{"compound": "orthorhombic LiGaSe2", "method": "evGW0 from r²SCAN", "evGW0 direct band gap [eV]": 4.02, "measured": "band gap 3.57 eV"}
{"compound": "Li4HgGe2O7", "space_group": "Cc", "method": "DFT-HSE06", "computed band gap [eV]": 3.70}
{"compound": "beryllium gallium tin arsenide BeGa2SnAs4", "space_group": "Pmn21", "method": "DFT-r2SCAN", "K0 [GPa]": 70}
{"compound": "nickel telluride NiTe3", "space_group": "P-3m1", "system": "(01-12) facet, without spin polarization", "method": "r²SCAN+rVV10", "surface energy [J m⁻²]": 0.37}